Calculated properties

Crystal, Symmetry, System, Functional, Mean outward displacement of first-shell atoms from the defect site [Å], Largest displacement magnitude among host-lattice atoms [Å]
half-Heusler LuPtBi, F-43m, "neutral Bi-on-Pt antisite, 24-atom cell", DFT (LDA), 0.213, 0.247
Ir3Rh, I4/mmm, "neutral Rh vacancy, 32-atom cell", DFT-PBEsol, -0.019, 0.025
HfNbS4, P-3m1, "v_S^0 (next to 3 Hf), 24-atom simulation cell", PBE+D3(BJ), 0.009, 0.027
Ti3Co3GeSi2, P31m, "neutral Ti-on-Si antisite, 27-atom cell", DFT-PBE, 0.100, 0.192
Pb3S2Se, P-3m1, "neutral Pb-on-Se antisite, 36-atom cell", DFT-PBEsol, 0.074, 0.082
CdZn2O3, P6_3mc, "v_Zn^0 (site 1 of 2), 48-atom simulation cell", DFT-r2SCAN, 0.187, 0.197
Ga4Al2N3P3, P3m1, "neutral Ga-on-P antisite (site 2 of 3), 36-atom cell", DFT-PBEsol, 0.047, 0.197
In2AlN3, P3m1, "neutral N vacancy (site 6 of 6), 36-atom cell", DFT-r2SCAN, 0.068, 0.387
TiWAl6, P4/mmm, "v_Ti^0, 32-atom simulation cell", DFT-PBE, -0.021, 0.125
Ge3STe2, Cm, "v_Te^0 (site 2 of 2), 24-atom simulation cell", DFT-PBEsol, -0.308, 0.792
Pb2TiNbO6, P4/mmm, "neutral O vacancy (next to 2 Nb), 30-atom cell", DFT-PBEsol, 0.056, 0.189
GeSi2, C2/m, "v_Ge^0, in-plane biaxial strain of -3%, (001) orientation (pseudocubic {311}), 36-atom simulation cell", DFT-PBEsol, -0.392, 0.544
K2CaC2O6, C2/m, "v_K^0, 33-atom simulation cell", DFT-r2SCAN, 0.128, 0.284
CrFeO3, R-3, "v_Cr^0, 40-atom simulation cell", DFT-PBEsol, 0.178, 0.205
V2WMoS8, Pmm2, "Mo_V^0 (site 2 of 2), 24-atom simulation cell", PBE+D3(BJ), 0.042, 0.044
InAlAsSb, P3m1, "Sb_As^0 (next to 4 In), 36-atom simulation cell", DFT-r2SCAN, 0.134, 0.193
Zr3SiO8, P-43m, "neutral Zr vacancy, 48-atom cell", DFT-r2SCAN, -0.015, 0.276
Cs2HgO2, I4/mmm, "v_O^0, 25-atom simulation cell, -2% equibiaxial strain parallel to (001)", DFT-PBE, -0.082, 0.168
In2AlSbAs2, I-4m2, "v_Al^0, -3% biaxial strain in the (001) plane of the ordered structure, 30-atom supercell", DFT-PBE, -0.226, 0.252
Al3PAs2, C222, "v_As^0 (site 2 of 3), 24-atom simulation cell", DFT-PBE, -0.224, 0.331
Mg3CdS4, R3m, "v_Cd^0, 32-atom simulation cell, -1.5% equibiaxial strain parallel to (111)", DFT-PBEsol, -0.076, 0.088
GaAlNP, R3m, "neutral P vacancy, 28-atom cell", DFT-PBE, -0.166, 0.332
Hf2ZrTiO8, Cm, "Ti_Hf^0 (site 2 of 2), 36-atom simulation cell", DFT-PBE, -0.057, 0.114
PdNiGe, P4/nmm, "v_Ge^0, 24-atom simulation cell", DFT-PBEsol, -0.055, 0.066